formula	case	method	remark	result
gas-phase abstraction Ru(cymene)(tmm) + OH → Ru(cyclo[C(CH(CH2)(CH3))CHCHC(CH3)CHCH])(tmm) + H2O	cymene: p-cymene, tmm: trimethylenemethane	ωB97M-V//ωB97X-D3(BJ)	this method missed its lab check on transition metals' reaction enthalpies	H(products) − H(reactants) at 298 K -66.3 kJ/mol; molar Gibbs energy change on reaction at 100 °C and a pressure of 1 bar -71.2 kJ/mol; molar Gibbs energy change on reaction at 200 °C and a pressure of 1 bar -72.7 kJ/mol; molar Gibbs energy change on reaction at 300 °C and a pressure of 1 bar -74.4 kJ/mol; molar Gibbs energy change on reaction at 400 °C and a pressure of 1 bar -76.1 kJ/mol
SiH3(NMe2) adsorbed on bare hexagonal La2O3(0001)	adsorbed without dissociation, 0.83/nm²	r2SCAN+rVV10	not checked against measurements	ΔE_ads (negative means binding) -1.28 eV